First-principles data

crystal & symmetry & functional & result \\
\hline
Cd5TeSe4 & R3m & the study of doping limits (r²SCAN+rVV10, against HSE06's band edges) & p-type doping limit above the valence-band top -0.42 eV; n-type doping limit below the conduction-band bottom -0.73 eV \\
Al2SnTe (aluminum tin telluride) & I-42d, No. 122 & the study of doping limits (r²SCAN+rVV10, against HSE06's band edges) & p-type doping limit above the valence-band top 0.27 eV; n-type doping limit below the conduction-band bottom 0.407 eV \\
zinc-blende ZnSe & F-43m & the study of doping limits (r²SCAN+rVV10, against HSE06's band edges) & p-type doping limit above the valence-band top -0.51 eV; n-type doping limit below the conduction-band bottom -0.04 eV \\
BiP5 (bismuth phosphide) & P-1, No. 2 & the study of doping limits (r²SCAN+rVV10, against HSE06's band edges) & p-type doping limit above the valence-band top -1.17 eV \\